Computed values

InAs (space group F-43m) doped with 5.6×10²⁰ cm⁻³ Mn occupying 3.12% of the In sublattice, ordered doping with neutral centers, lattice parameters constrained to undoped r2SCAN+rVV10 values, excluding spin-orbit coupling / LAK on r²SCAN geometries (remark: not checked against measurements) / projection of the CBM state onto Mn 0.7 % / spin splitting at the bottom of the conduction band (E_minority − E_majority) 0.016 eV